DFT results

| Formula | System | Functional | Remark | Result |
|---|---|---|---|---|
| InGaZnO₄ quenched into the amorphous state at 3 K ps⁻¹ | O atom (bonded to 2 In and 1 Ga; to 2 In, 1 Ga and 1 Zn without the defect; 1.50 Å from the defect) at interstitial H (charge +1; as a hydroxyl; nearest metals Zn at 2.3 Å, Zn at 2.4 Å, Zn at 2.5 Å, Ga at 2.6 Å and In at 2.9 Å) | LAK on r2SCAN geometries | such values missed their lab check; a learned potential made the glass; includes a lasting rearrangement of the glass | ¹⁷O quadrupole coupling constant (C_Q) -3.28 MHz |
| amorphous In-Ga-Zn oxide (In:Ga:Zn = 3:1:1) | O atom (bonded to 2 In and 1 Ga; 2.84 Å from the defect) at an O vacancy (charge 0; the missing O was bonded to 2 In and 1 Ga; nearest metals In at 1.4 Å, Ga at 1.8 Å, In at 2.9 Å, In at 3.3 Å and Zn at 3.5 Å) | r2SCAN meta-GGA | such values missed their lab check; a learned potential made the glass; includes a lasting rearrangement of the glass | ¹⁷O quadrupole coupling constant (C_Q) 5.98 MHz; quadrupolar asymmetry parameter η_Q 0.20 |